r2SCAN+rVV10 run on clean ruthenium (0001) surface, tetrakis(dimethylamido)hafnium adsorbed on a full inhibitor layer of trimethylamine (bound by NMe3 → C3H8N* + ½ H2; 3.2 per nm²), less one molecule per cell,, in-plane cell area 1.57 nm² finished: minimum interatomic distance between H of the adsorbed molecule and Ru of the substrate surface = 2.32 Å, Δz of the precursor's Hf from the undisturbed layer's top heavy atom, positive above it = 2.7 Å, net Bader charge on the adsorbed molecule = -0.04 e